| Compound | Space group | Case | Functional | Electronic DOS in a window of about ±0.2 eV centered on the Fermi energy [states/eV per atom] |
|---|---|---|---|---|
| TiCuGeSi | P4/nmm | (100) surface, 5.4 Å film | DFT-LDA | 0.647 |